Calculated properties

- CsDyO2 (R-3m), on the lattice of RbDyO2: DFT-PBEsol average nearest-neighbor distance 2.441 Å, average Cs-site bond length (6 nearest neighbors) 2.921 Å
- CaCoGe (C2/m, #12), pressure: 6 GPa: DFT-HSE06 polycrystalline transverse sound velocity 2.887 km/s, θ_D from elastic constants 363.8 K
- SrCu2SiTe4 (I222, #23): rev-vdW-DF2 (remark: doubtful: it includes the strain energy of another functional's geometry) heat of formation -0.38 eV atom⁻¹
- Mo2Ag3Co3 (Amm2, #38), using the Mo2Ru3Co3 cell parameters: DFT-r2SCAN average DOS within approximately ±0.2 eV of the Fermi level 1.012 states/eV per atom
- AgAu6In2 (C2/m, #12): DFT-r2SCAN heat of formation -0.13 eV atom⁻¹
- α-BeO, [1-100] axis strained uniaxially by -1.2%: MS1 average electron effective mass 0.59 m_e
- BSb (P42/mnm, #136): DFT (LDA) calculated band gap E_g 0.69 eV
- Hf2Ti2Hg2AlGa (Pmm2, #25): SevenNet-0 (machine-learned potential) B_0 105 GPa
- Hf3TiCr2Si4 (Amm2, #38), [100] axis strained uniaxially by +2%: DFT-HSE06 average DOS within approximately ±0.2 eV of the Fermi level 0.320 states/eV per atom, energy relative to the unstrained structure 3.799 meV atom⁻¹, uniaxial stress (tension positive) 3.902 GPa
- BaOsF6 (R-3m, #166), pressure: 10 GPa: DFT-r2SCAN average volume per atom 13.1 Å³ per atom
- BiTaO4 (Cmc21, #36): DFT-PBEsol θ_D from elastic constants 352.7 K
- Li7Ni2 (P-31m, #162): MACE-MPA-0 (machine-learned potential) heat of formation 0.07 eV atom⁻¹